compound; case; theory; remark; result
densified amorphous SiO2; reaction Si-O + H2O → Si-OH + H-O of one molecule with one Si-O bond, at the bond with the lowest transition state found; rev-vdW-DF2 on r2SCAN+rVV10 geometries; "barely checked against measurements; the glass is a bond-switching model; probably about 0.2 eV too low, to judge by coupled cluster on molecules"; E_act with respect to the molecule's most favorable state next to the bond 0.49 eV
otherwise H-covered (112̄0) surface of 4H-SiC; "reaction NH2* → NH* + H* (decomposition of an adsorbed fragment; the group's H moves to a surface C atom that is bonded to its site) at two bonded surface atoms (Si-NH2 and bare C), 1.07 nm² cell"; HSE06-D3(BJ)//r2SCAN+rVV10; r2SCAN+rVV10 missed its lab check on barriers; "reaction barrier 2.26 eV; activation energy of the reverse reaction 1.85 eV"